Computed values

At the PET-OMAD-S (machine-learned potential) level, hexagonal Cl1 H2 In1 (space group P6/mmm, hexagonal) (remark: without LO-TO splitting) shows a highest phonon wavenumber at q = 0 (without LO–TO splitting) of 825 cm-1.

At the PBE+D3(BJ) level, NaBiS2 (space group I41/amd) shows a total-energy difference E − E_P4/mmm of -66.78 meV atom⁻¹.